CaPb2SnTe2S2 [P2/m] by MACE-MPA-0 (machine-learned potential) (remark: doubtful: the cell and its end members may not have kept one structure) => ΔH_mix relative to CaPb2SnTe4 (P2/m) and CaPb2SnS4 (P2/m) 71.01 meV per atom